DFT results

Cu2PSe4 [I-42m]
functional: HSE06
remark: doubtful: it includes the strain energy of another functional's geometry
formation energy: -0.16 eV per atom

Nb5HfC4 [P-1], neutral C-site vacancy (next to 1 Hf and 5 Nb), 30-atom supercell, referenced to the pure elements
functional: r²SCAN
formation energy: 2.84 eV

orthorhombic YbLaO3 [Pnma]
functional: MACE-MPA-0 (machine-learned potential)
formation energy: -3.02 eV per atom

SnGe8Si3 [P1], Ga substituting for Ge (site 6 of 8), 1 in 16
functional: r²SCAN
substitution energy: 0.21 eV

Sn3NiRh2La3 [P-62m], (10-10)-oriented surface, 19.4 Å thick film
functional: r²SCAN
surface energy: 1.11 J/m²

BiIrTe [P2_13]
functional: HSE12
calculated smallest direct gap: 1.463 eV

CuSc2Si3 [Fmmm], Pt incorporated on the Cu sublattice, 1 in every 6 substituted
functional: r2SCAN+SOC
substitution energy: -1.43 eV

Ni3Mo [Pmmn], (001)-oriented surface, 8.8 Å thick film
functional: r²SCAN
density of states within about 0.2 eV of the Fermi level: 0.750 states/eV per atom

Ge6SnTe8 [R-3], two-dimensional (2D) nanosheet, layer number N = 1
functional: rev-vdW-DF2
cleavage energy: 0.36 J/m²

TaW2VS8 [P3m1], neutral S-site vacancy (site 2 of 8), simulation box of 36 atoms
functional: MS-B86bl
remark: doubtful
net spin moment of the cell: 1.923 μB

B2 CoTi [Pm-3m], Pb incorporated on the Co sublattice, 1 in every 16 substituted
functional: r²SCAN
density of states within about 0.4 eV of the Fermi level: 0.710 states/eV per atom
spin polarisation near the Fermi level: 59.48 %
net spin moment of the cell: 15.04 μB
largest spin moment on one atom: 1.518 μB

Ti2C [I4_1/amd], Ge incorporated on the C sublattice, 1 in every 8 substituted
functional: r²SCAN
substitution energy: 3.45 eV

RbK2P [Fm-3m], (110) surface, 14.0 Å film
functional: HISS
electron affinity: 1.78 eV

SnVMo2S8 [P3m1], Sb incorporated on the Mo sublattice (site 1 of 2), 1 in every 6 substituted
functional: HSE06
density of states within about 0.4 eV of the Fermi level: 0.141 states/eV per atom
spin polarisation near the Fermi level: 15.84 %
net spin moment of the cell: 3.074 μB
largest spin moment on one atom: 1.211 μB

Al7As2Sb5 [Cm], neutral Al vacancy (site 2 of 7), 42-atom cell
functional: HISS
remark: doubtful: a hybrid seldom loses a moment, so this one has probably kept a false state from its start
calculated gap between filled and empty levels: 0.000 eV
net spin moment of the cell: 0.000 μB
largest spin moment on one atom: 0.370 μB

Al3PtTi2 [Cmmm], neutral Al-site vacancy (next to 4 Al, 4 Pt and 4 Ti), 36-atom supercell, referenced to the pure elements
functional: r2SCAN+SOC
formation energy: 2.06 eV

C15 Co2Ti, Al incorporated on the Ti sublattice, 1 in every 8 substituted
functional: PBEsol
density of states within about 0.4 eV of the Fermi level: 1.395 states/eV per atom

IrCaO4 [P2_1/c], Os incorporated on the Ir sublattice, 1 in every 4 substituted
functional: HSEsol
remark: doubtful: the cells may be in different spin or electronic states, so their differences needn't come from the stated change
net spin moment of the cell: 5 μB
largest spin moment on one atom: 1.160 μB

Sn5Cu6Au [P-6m2], neutral interstitial Sn, 36-atom supercell, referenced to the pure elements
functional: PET-OMat-S (machine-learned potential)
formation energy: -0.10 eV

PuGe3 [P4/mmm]
functional: PBEsol
lattice constant a: 4.195 Å
lattice constant c: 4.131 Å

LiNaFrP [Pmn2_1]
functional: r²SCAN
remark: doubtful
hole mass (harmonic mean over directions): 1.035 m_e

CdMgS2 [R3m], (11-20)-oriented surface, 4.1 Å thick film
functional: HSE06
calculated smallest direct gap: 3.715 eV

AuNb8 [I4/mmm], (101)-oriented surface, 6.4 Å thick film
functional: HSE06
density of states within about 0.2 eV of the Fermi level: 0.779 states/eV per atom

SiTe2, two-dimensional (2D) nanosheet
functional: BLYP
ionization energy: 4.92 eV